DFT results

r²SCAN predicts that Te(Ge) in α-Ge (charge-neutral) (remark: sensitive to a small gap between the defect's levels) has an isotropic on-site force constant of Te of 7.2 eV/Å².